Simulation summary

r2SCAN run on Ni5GaAl2 (space group Cmmm) finished: reflectivity (450 nm) = 46 %, reflectivity (550 nm) = 59 %, reflectivity (633 nm) = 64 %, reflectivity (650 nm) = 65 %
r2SCAN+rVV10 run on orthorhombic CaSn4Se5 (space group Immm) finished: effective mass of electrons = 0.20 m_e
r2SCAN run on tetragonal WNi6Pd (space group P4/mmm) finished: nearest-neighbour Ni–Ni distance = 2.50 angstrom, minimum W–Ni interatomic distance = 2.50 angstrom, minimum Ni–Pd interatomic distance = 2.54 angstrom
r2SCAN run on rhombohedral Y3Rh8Cu (space group R3m) finished: yttrium 4d density of states at the Fermi energy per eV per yttrium atom = 0.21, rhodium 4d density of states at the Fermi energy per eV per rhodium atom = 0.80, copper 3d density of states at the Fermi energy per eV per copper atom = 0.12
r2SCAN run on monoclinic Na2In2SiS6 (space group Cc) finished: average Bader volume of Na = 10.4 Å^3, average Bader volume of In = 18.3 Å^3, average Bader volume of Si = 5.6 Å^3, average Bader volume of S = 35.4 Å^3
r2SCAN run on V2Mn2Ga (space group I4mm) finished: absorption cross section per unit volume of a small sphere in water from 400 to 700 nm = 9.9 μm²/μm³, absorption cross section per unit volume of a small sphere in water from 700 to 1350 nm = 3.7 μm²/μm³
r2SCAN run on cubic TiNiRuAl (space group F-43m) finished: elastic constant C11 = 276 GPa, elastic constant C12 = 158 GPa, elastic constant C44 = 117 GPa
r2SCAN run on tetragonal CaMgIn (space group I4/mmm) finished: E_f = -0.37 eV/atom